With HSE06, we obtain for an Y4AlCl5(010) slab (C2/m) (3.7 Å film) an E_vac − E_VBM of 3.2 eV. With PBEsol, we obtain for P_Si (site 1 of 7) in Sn4Ge5Si7 (Cm) (1 in 14) an electronic DOS in a window of about ±0.4 eV centered on the Fermi energy of 0.176 states/eV per atom.